Simulation summary

## Sc2WBiO8 in Cmmm, neutral Bi-on-Sc antisite, 24-atom cell
HSE06 hybrid DFT results
electronic DOS in a window of about ±0.4 eV centered on the Fermi energy: 0.005 states/eV per atom

## L12 FePt3, Rh-on-Fe substitution, 1/8 substitution
r2SCAN+rVV10 results
remark: not the ground state; doubtful: it includes the strain energy of another functional's geometry
energy of substitution: 1.04 eV

## LaSc2Ga2 in I4/mmm, (100) surface, 4.4 Å film
HSE06 hybrid DFT results
remark: doubtful: it includes the strain energy of another functional's geometry
E_surf: 1.17 J/m2

## CaAu2GaAl in P4/nmm
r2SCAN meta-GGA results
electronic DOS in a window of about ±0.4 eV centered on the Fermi energy: 0.389 states/eV per atom

## Ir3Rh3Pt2Al8 in Fmm2
HSE06 hybrid DFT results
cell volume per atom: 13.5 Å^3/atom

## CePdP in P6_3/mmc
HISS results
computed energy band gap: 0.00 eV

## Sc2Pd3Al in P-3m1, (10-10) surface, 3.9 Å film
HSE06 hybrid DFT results
computed energy band gap: 0.00 eV

## NaLiCuF6 in P312
SevenNet-0 (machine-learned potential) results
remark: doubtful: the cell is unstable against strain in DFT
bulk modulus B_0: 32 GPa